First-principles data

We ran rev-vdW-DF2 on the band of the in-plane vibration of H bonded to three Mo (mixed with the up-and-down vibration of H bonded to three Mo; 2 modes per cell) at the reacting site after the step BH3 → BH2* + H* on adsorbate-free Mo(110) (1.1 nm² supercell) (remark: such values missed their lab check in r2SCAN+rVV10; the product may have lower forms) and found that its intensity-weighted ⟨ν̃_harm⟩ is 781 cm^-1.
When a Zn atom (bonded to 4 O at 1.96 to 2.07 Å) in amorphous In-Ga-Zn oxide (In:Ga:Zn = 1:1:4) (defect-free, quenched sample 6) is calculated with r2SCAN with semicore states (remark: such values missed their lab check; a learned potential made the glass), the ⁶⁷Zn C_Q is 13.7 MHz.
We ran r2SCAN on r2SCAN+rVV10 geometries on a C atom (in C4H12O4Ti; bonded to 3 H and O; C-O 1.42 Å) of reacted Ti(OMe)4 (turned into C4H13O5Ti (with OH from the slab, on Si)) on OH- and H-passivated Si(100)-2×1 (one of each per dimer, OH lining one side of the row and H the other) (adsorbed at a surface density of 0.85 × 10¹⁴ per cm²) (remark: the surface is metastable, as it has a lower form; other products may be lower) and found that its Bader atomic charge q(C) in the electronic ground state is 0.49 e, its Bader charge on core-ionised C, counting the hole's positive charge is -0.60 e and its adsorbate's uptake of Bader electrons in response to core ionisation (overstates the charge transfer) is 0.13.
When a substrate-free Hf0.5Zr0.5O2 film 6 cation layers thick, cut parallel to the (-111) plane of the monoclinic P21/c crystal (Hf and Zr in alternate planes, bare, 1 Mg on Hf sites and 1 O vacancy per 44 Å² cell, dopants in the outermost cation layer) is calculated with r2SCAN+rVV10 (remark: this method missed its lab check), the segregation energy relative to the film centre, negative if favourable is -1.786 eV per Mg.